compound  space group  case  theory  nuclear quadrupole coupling constant (NQCC) of gallium-69 [MHz]  η  net spin within the atom's Voronoi cell [electrons]  spin-up minus spin-down s occupation in the atom's PAW sphere [electrons]  integrated p spin density inside the atomic PAW sphere [electrons]  integrated d spin density inside the atomic PAW sphere [electrons]
wurtzite GaN  P63mc  Be on Ga's site, charge 0, spin 1/2, about C3v symmetry, nucleus: Ga with 4 N at 1.93 to 1.95 Å, 1.94 Å from the atom with the most spin, mean of 3 alike  HSE  14.0  0.20  -0.005  -0.005  -0.011  0.009